formula  symmetry  case  theory  remark  result
NpCl3  P63/m  -  r2SCAN+SOC  -  largest spin moment on one atom 3.835 μB; largest orbital moment on one atom, in size 1.067 μB
Mg₇MnO₈  P4/mmm  -1% [110] uniaxial strain  hybrid DFT (HSE06)  -  largest spin moment on one atom 4.545 μB; median energy of the optical transitions 14.57 eV
C₄H₁₆Cl₄FeN₂  P2₁/c  1 GPa  HISS  -  largest spin moment on one atom 3.590 μB
NaMnAsO₄  I4̄  120-degree spiral spin configuration  DFT (PBEsol)  -  largest spin moment on one atom 4.319 μB; energy relative to the parallel start -7.477 meV per Mn atom
TiWAl₁₀  P312  -  DFT (PBEsol)  doubtful  largest spin moment on one atom 0.305 μB
C₆H₁₅Cl₃CuN₂O  Pna2₁  1.5 GPa  optB88-vdW+U  -  largest spin moment on one atom 0.599 μB
Au2Co2TeO6  C2/m  on the lattice of Ag2Co2TeO6  LDA+U  -  largest spin moment on one atom 2.614 μB
HfTiVSe₆  Cm  +1.5% [010] uniaxial strain  HSE06+D3(BJ)  -  largest spin moment on one atom 1.741 μB